Simulation summary

Task: estimate the RPBE ΔSCF on r²SCAN+rVV10 geometries result for a C atom (in CH3; bonded to 3 H, and to Ru of the surface) of reacted Hf(MeCp)2Me(OMe) (split into C13H17HfO (on O) and CH3 (on Ru)) on (2×2)-O_hcp/Ru(0001) at θ_O = 0.25 (coverage 0.57 per nm²) (remark: its lab check passed, but had no case like this; other products may be lower).
Answer: core-level C 1s binding energy (from the Fermi level, calibrated to one measured line) 282.67 eV

Q: What does DFT-HSE06 give for B on Si's site next to a vacancy of Si in 3C-SiC in F-43m (in its lowest form at each charge) (remark: the spin is unsure; not checked against measurements)?
A: The relaxation volume (charge -1, Fermi level at the valence band top) is -3.0 Å³, the relaxation volume (charge -1, Fermi level at the conduction band bottom) is -2.6 Å³, the slope of the formation energy with tensile biaxial strain in the (001) plane (charge -1, Fermi level at the valence band top, minimum over orientations) is 30 meV/%, the slope of the formation energy with tensile biaxial strain in the (001) plane (charge -1, Fermi level at the valence band top, maximum over orientations) is 71 meV/%, the slope of the formation energy with tensile strain under uniaxial stress along [110] (charge -1, Fermi level at the valence band top, minimum over orientations) is 16 meV/% and the slope of the formation energy with tensile strain under uniaxial stress along [110] (charge -1, Fermi level at the valence band top, maximum over orientations) is 38 meV/%.

Task: estimate the G0W0@ωB97X-D3(BJ)//ωB97X-D3(BJ) result for gaseous Cu(acac)(PF3) (name: (acetylacetonato)(trifluorophosphine)copper) (remark: not checked against measurements).
Answer: binding energy of occupied level 1 (counted from the highest, with levels of like energy grouped) 8.5 eV, binding energy of occupied level 2 (counted from the highest, with levels of like energy grouped) 8.6 eV, binding energy of occupied level 3 (counted from the highest, with levels of like energy grouped) 9.6 eV, binding energy of occupied level 4 (counted from the highest, with levels of like energy grouped) 10.1 eV, binding energy of occupied level 5 (counted from the highest, with levels of like energy grouped) 10.2 eV and binding energy of occupied level 6 (counted from the highest, with levels of like energy grouped) 10.5 eV

Q: What does harmonic transition-state theory on r²SCAN+rVV10//rev-vdW-DF2 give for AlH₂I* → AlH₂* + I* over the clean Al-terminated D023-ZrAl₃(110) surface (remark: the same calculation in rev-vdW-DF2 missed its lab check on barriers)?
A: The log10 of the forward rate constant in s⁻¹ (200 °C) is 10.9, the log10 of the forward rate constant in s⁻¹ (300 °C) is 11.3, the log10 of the forward rate constant in s⁻¹ (400 °C) is 11.5, the log10 of the backward rate constant in s⁻¹ (300 °C, per site at unit coverages) is 11.2 and the log10 of the reaction probability per collision from the gas (300 °C) is 0.0.

Q: What does HSE06 ΔSCF on r²SCAN geometries give for a complex of an arsenic-on-gallium antisite defect and a carbon substitutional on arsenic in zinc-blende GaAs in F-43m (charge +1, atom: As with 1 C at 2.01 Å and 3 As at 2.53 Å, part of the defect) (remark: such values missed their lab check; one k-point can split like atoms by about 0.3 eV)?
A: The core-level As 3d binding-energy shift (relative to the perfect crystal) is 2.31 eV.

Task: estimate the ωB97X-D3(BJ) result for gaseous Al(SiHClCH3)(CH3)Cl.
Answer: dipole moment 0.34 D

Q: What does DFT-r2SCAN give for an O atom (neighbours Ga at 1.85 Å (which has 4 O), Ga at 1.86 Å (4 O), Ga at 1.98 Å (4 O)) in non-crystalline Ga-Zn oxide of metal composition Ga:Zn = 2:1 (defect-free, quenched sample 7) (remark: not checked against measurements; a learned potential made the glass)?
A: The initial-state O 1s binding-energy shift (relative to its element's mean in the defect-free film) is 0.58 eV.

Q: What does ωB97M-V/C-PCM//B3LYP-D4 give for the aqueous-phase Si-O bond breaking of the silylated oxide or low-k film cluster model Si(OH)₃-OSi(CH₃)₃ by HF (3 further explicit waters, etchant at 1 mol/L, associative path) (remark: this method missed its lab check)?
A: The Gibbs energy of the reactant complex relative to the separated reactants (25 °C) is 25.9 kJ/mol, the Gibbs energy of the first transition state relative to the separated reactants (Si-F forms and 2 H transfers, 25 °C) is 80.7 kJ/mol, the Gibbs energy of the first intermediate relative to the separated reactants (adduct, 25 °C) is 58.2 kJ/mol, the Gibbs energy of the second intermediate relative to the separated reactants (adduct, 25 °C) is 36.4 kJ/mol, the Gibbs energy of the third transition state relative to the separated reactants (Si-O breaks, 25 °C) is 42.1 kJ/mol and the Gibbs energy of the product complex relative to the separated reactants (25 °C) is 14.7 kJ/mol.

Q: What does DFT-r2SCAN give for O vacancy with 2 added H atoms near the amorphous Al₂O₃/amorphous SiO₂ interface (1.7 Å into the amorphous SiO2 from interface 1) (remark: one site in one model; one charge is only metastable; the same calculation in HSE06 missed its lab check)?
A: The transition level above valence band of amorphous Al2O3 (+2/+1) is 4.50 eV.

Q: What does r²SCAN+rVV10 give for the TDMAHf + clean IrO₂(110) adsorption system (coverage 0.83 per nm², reacted: split into HfC8H23N4 (on Ir and O) and H (on Ir), 1 C-H bond opened) (remark: the thin slab distorts)?
A: The shortest bond from adsorbate Hf to surface Ir is 2.71 Å, the shortest bond from adsorbate Hf to surface O is 2.14 Å, the shortest bond from adsorbate N to surface Ir is 2.10 Å and the shortest bond from adsorbate H to surface Ir is 1.58 Å.

Task: estimate the r²SCAN with a full core hole result for an O atom (neighbours Zn at 1.92 Å (which has 3 O), Zn at 1.96 Å (4 O), Zn at 2.03 Å (3 O), In at 2.35 Å (5 O); 2.66 Å from the defect) at an O vacancy (charge 0; the missing O was bonded to 1 Ga and 3 Zn; nearest metals Zn at 1.4 Å, Ga at 1.6 Å, Zn at 2.4 Å, Zn at 2.6 Å and Zn at 3.3 Å) in In-Ga-Zn oxide (amorphous, 1:3:6 metal atomic ratio) (1 eV broadening, energy scale calibrated to ZnO's measured peak) (remark: such values missed their lab check; a learned potential made the glass; includes a lasting rearrangement of the glass).
Answer: onset of the O K-edge absorption (where the cross-section reaches 0.25 Mb) 531.62 eV, centroid of the O K-edge absorption (over 528 to 548 eV) 538.45 eV, peak energy of the O K-edge absorption (1st of 3 peaks) 534.4 eV, peak energy of the O K-edge absorption (2nd of 3 peaks) 538.1 eV and peak energy of the O K-edge absorption (3rd of 3 peaks) 544.3 eV

Q: What does r²SCAN+rVV10 give for a Ga dangling bond (backed by two As and one O) near the interface of Al2O3 on cation-terminated In0.5Ga0.5As(001) (0.5 Å into the In0.5Ga0.5As from interface 1, the upper cation-terminated (001) face of In0.5Ga0.5As against Al2O3, total charge 0, reaction: Ga-H + H2O → Ga-OH + H2) (remark: one path at one site in one model; the products have a lower arrangement; not checked against measurements)?
A: The reverse barrier is 1.18 eV and the reaction energy (final less initial state) is 0.00 eV.

Task: estimate the HSE06-D3(BJ)//r²SCAN+rVV10 with a ωB97M-V cluster correction result for the etch step (*Si)SiHF2 + H(g) → *Si• + SiH2F2(g) (H• breaking the last Si-Si back bond) on Si(111) capped by a monolayer of H, one on each topmost Si (1.15 nm² cell) (remark: r2SCAN+rVV10 missed its lab check on barriers; no saddle was found; semilocal DFT tends to lower or remove radicals' barriers).
Answer: overall barrier (largest rise from any state to a later one, desorption included) 0.24 eV

Q: What does r²SCAN molecular dynamics give for the recoil ejection of GaF from the surface of surface of amorphous InGaZnO₄, initially bare, where 0.9 O per nm² are each replaced by 2 F (kick along the outward normal to the group GaF as a whole with ligands that it shared with its neighbours, which has 3 Ga-O, 1 Ga-F and 1 F-In bonds to the surface and whose Ga lies 1.48 Å below the highest atom, 1.16 nm² cell at 0 K) (remark: not checked against measurements; a learned potential made the glass)?
A: The outward kinetic energy left to the GaFO once it has escaped (estimated after a recoil of 17.18 eV) is 0.74 eV and the outward kinetic energy left to the GaFO once it has escaped (estimated after a recoil of 20.26 eV) is 5.49 eV.

Task: estimate the rev-vdW-DF2//r²SCAN+rVV10 result for the reaction Ta-N-H* + TaCl5 → Ta-N-TaCl4* + HCl (next cycle's ligand exchange; following N-H* + TaCl5 → N-TaCl4* + HCl and then N-TaCl4* + NH3 → N-TaCl3(NH2)* + HCl and then N-TaCl3(NH2)* + NH3 → N-TaCl2(NH2)2* + HCl and then N-TaCl2(NH2)2* + NH3 → N-TaCl(NH2)3* + HCl and then N-TaCl(NH2)3* + NH3 → N-Ta(NH2)4* + HCl; the grafted Ta is bonded to one NH of the surface) on (0001) surface of β-Si₃N₄ covered with NH₂ (6.0 nm⁻²) and NH (6.0 nm⁻²) (1.50 nm² cell) (remark: r2SCAN+rVV10 missed its lab check on barriers; a lower path may exist; the saddle may be that of another motion).
Answer: activation barrier (from the adsorbed state) 0.65 eV, transition-state energy (relative to the separated reactants) -1.23 eV, reverse barrier (from an intermediate) 0.28 eV and overall barrier (largest rise from any state to a later one, desorption included) 1.04 eV

Task: estimate the RPBE result for a single Zr adatom at a close-packed step of Mo(110) (remark: the same calculation in r2SCAN+rVV10 missed its lab check on metal adatoms).
Answer: adsorption energy at the step's foot, from the free atom (negative if bound) -6.419 eV

Task: estimate the r²SCAN-D4/SMD//B3LYP-D4 result for Si-O bond breaking in the organosilicate low-k cluster Si(CH₃)₂(OH)-OSiH₃ by HO₂⁻ in aqueous solution, the O-O bond of HO₂⁻ staying intact (3 further explicit waters, etchant at 1 mol/L, associative path) (remark: this method missed its lab check).
Answer: Gibbs energy barrier at 25 °C (largest rise from the reactants or any minimum reached first) 60.6 kJ/mol and log10 of the Eyring rate per bond in s⁻¹ (25 °C, 1 mol/L of etchant) 2.2

Task: estimate the ωB97M-V//r²SCAN+rVV10 result for the etch reaction MgCl2(s) + SMe2(g) → MgCl2(SMe2)(g) of periodic bulk crystal of MgCl₂ in R-3m (remark: only r2SCAN+rVV10 has a lab check's verdict).
Answer: overall reaction energy per atom removed 1.73 eV

Q: What does r²SCAN+rVV10 give for the reaction Br(g) → Br(surface) on reconstructed clean C54-TiSi₂(001) after adsorption of 15.3 Br per nm² (1.57 nm² cell) (remark: not checked against measurements; a lower structure may exist; a rebuilt layer, which a real surface needn't reach; r2SCAN+rVV10's magnetism here may be an artefact)?
A: The mean reaction energy (from zero up to this coverage) is -2.79 eV.

Q: What does r²SCAN+rVV10 give for the reaction O-H* + Mn(iPr-amd)2 → O-Mn(iPr-amd)* + HiPr-amd (first ligand exchange; iPr-amd = N,N'-diisopropylacetamidinato) on monoclinic HfO₂(-111) with hydroxyl coverages of 2.3 OH/nm² (terminal) and 2.3 OH/nm² (bridging) (1.31 nm² cell) (remark: not checked against measurements)?
A: The adsorption energy before reaction (negative if bound) is -2.06 eV, the reaction energy (from the separated reactants to the separated products) is -1.16 eV, the reaction energy (from the separated reactants to the separated products, at the best site found) is -1.30 eV, the reaction energy (from the separated reactants to the adsorbed products, before desorption) is -2.05 eV and the desorption energy of the gaseous product is 0.89 eV.

Task: estimate the HSE06 on r²SCAN geometries result for an O atom (bonded to 3 In and 1 Ga; 2.69 Å from the defect) at an O vacancy holding two H (charge 0; as two H on metals; the missing O was bonded to 1 In and 2 Ga; nearest metals Ga at 2.0 Å, Ga at 2.2 Å, In at 2.3 Å, Ga at 2.8 Å and Ga at 3.5 Å) in amorphous In-Ga oxide (In:Ga = 1:2) (remark: such values missed their lab check; a learned potential made the glass).
Answer: quadrupole coupling C_Q of ¹⁷O 2.28 MHz

Q: What does harmonic transition-state theory on optB88-vdW//rev-vdW-DF2 give for H₂* + Cl* → HCl* + H* on Rh(211) (5.6 Cl/nm² precoverage) (1.07 nm² cell) (remark: the same calculation in rev-vdW-DF2 missed its lab check on clean surfaces' barriers)?
A: The log10 of the forward rate constant in s⁻¹ (200 °C, per site at unit coverages) is 4.7, the log10 of the forward rate constant in s⁻¹ (300 °C, per site at unit coverages) is 6.1, the log10 of the forward rate constant in s⁻¹ (400 °C, per site at unit coverages) is 7.1 and the log10 of the backward rate constant in s⁻¹ (300 °C, per site at unit coverages) is 6.3.

Q: What does detailed balance with unit sticking on rev-vdW-DF2 give for adsorbed cyclo[C(CH₃)(SiCl₃)CHCHCHCH] on ScSi(010) with Sc/Si termination (lattice axes ordered c < a < b) (remark: this method missed its lab check on binding energies; some starts fell apart, so it may be short-lived)?
A: The log10 of the desorption rate constant in s⁻¹ (200 °C) is 2.8, the log10 of the desorption rate constant in s⁻¹ (300 °C) is 5.6 and the log10 of the desorption rate constant in s⁻¹ (400 °C) is 7.4.

Q: What does PBEsol ΔSCF on r²SCAN+rVV10 geometries give for a Ga atom (in C2H6Ga; bonded to 2 C, and to N and Ti of the surface) of the adsorbed product of the step GaMe3 → GaMe2* + Me* on bare TiN(100) (coverage 0.86 per nm²) (remark: not checked against measurements; the program warned about the relaxation's electronic state; the product may have lower forms)?
A: The core-level Ga 2p3/2 binding-energy shift (relative to Ga bonded to 3 C in gaseous GaMe3, after adding the adsorbate-free surface's work function) is -3.98 eV.